DFT results

rev-vdW-DF2 gives the CH$_{2}$CCH(CH$_{2}$)O + O → CH$_{2}$CH(O)CCH + OH reaction with all species adsorbed on Rh(100) (remark: not checked against measurements) a ΔE of reaction with adsorbates at infinite separation of -0.40 eV. rev-vdW-DF2 on r²SCAN+rVV10 geometries predicts that the reaction Ta-O + HBr → Ta-Br + H-O of one molecule with one Ta-O bond in amorphous Ta2O5 (at one 1.9 Å bond picked as typical, with the attacked Ta bonded to 6 O, and the leaving O to 3 Ta at angles of 125° and 140° to the bond) (remark: the same calculation in r2SCAN+rVV10 missed its lab check on reaction energies; a learned potential made the glass; other bonds change too; the search is unsure in glasses with a metal; the molecule splits at another bond first; the attacked bond doesn't fully break) has a ΔE$_{rxn}$ (vs. free molecule + empty glass, negative = favourable) of 2.12 eV. r²SCAN+rVV10//rev-vdW-DF2 gives dissociation of surface-bound cyclo[CH(SiH$_{3}$)CHCHCHCH] into cyclo[CH(SiH$_{2}$)CHCHCHCH]* and H* on Mo$_{5}$Si$_{3}$(110) terminated by Si (remark: not checked against measurements) a ΔE of reaction with adsorbates at infinite separation of -0.87 eV. HSE06-D3(BJ)//r²SCAN+rVV10 with a ωB97M-V cluster correction predicts that the etch step (*Ge)3Ge• + BCl3(g) → (*Ge)3GeCl + BCl2(g) (the dangling bond taking Cl from BCl3) on Ge(111), with one H on each top Ge atom (1.25 nm² cell) (remark: not checked against measurements) has an E$_{rxn}$ (non-interacting products minus non-interacting reactants) of 1.37 eV, a reaction energy from separated reactants to adsorbed products of 1.10 eV and a desorption energy of the gas-phase product of 0.27 eV.